DFT results

DFT (r2SCAN) gives Al3CuY3 (space group C2/m) a mean Bader charge (Y) of 1.52 e, a mean Bader charge (Cu) of -1.82 e and a mean Bader charge (Al) of -0.91 e.